DFT results

Crystal & System & Method & Remark & Result \\
\hline
Nb-doped 2H-MoS$_{2}$ (P63/mmc) with 4.17% of Mo sites substituted (7.7×10²⁰ cm⁻³) & ordered uncharged dopants in a bulk layered crystal, r2SCAN+rVV10-optimized lattice of the undoped material, spin-orbit effects ignored & HSE06 on r²SCAN+rVV10 geometries & not checked against measurements & shift of the valence band edge on doping (aligned at the host's cores) 0.143 eV; spectral weight kept by the valence band edge 96 %; share of the valence band edge on Nb 3.0 %; shift of the conduction band edge on doping (aligned at the host's cores) 0.036 eV; spectral weight kept by the conduction band edge 97 %; share of the conduction band edge on Nb 0.4 % \\
As-site-doped InAs (F-43m) with 6.6×10²⁰ C atoms per cm³ (3.7% of that sublattice) & regular array of uncharged dopant atoms, r2SCAN+rVV10-optimized cell of the undoped host, spin-orbit effects omitted & r²SCAN & not checked against measurements & shift of the valence band edge on doping (aligned at the host's cores) 0.027 eV; spectral weight kept by the valence band edge 98 %; share of the valence band edge on C 2.2 %; shift of the conduction band edge on doping (aligned at the host's cores) -0.086 eV; spectral weight kept by the conduction band edge 95 %; share of the conduction band edge on C 3.0 % \\